DFT results

formula; space group; method; result
ZrSe5; Cmcm; r2SCAN+D3(BJ); calculated bandgap energy 0.00 eV
Hg₆S₃Se₂Te; #115; Stillinger-Weber (force field); volume per atom 27.4 Å3/atom
silver phosphate (Ag₃PO₄); #161; GGA-PBEsol; lowest optical phonon frequency at Γ (imaginary shown as negative) 30.01 cm⁻¹
Ca₆Ge₂O; #225; SG4; lowest optical phonon frequency at Γ (imaginary shown as negative) -69.69 cm⁻¹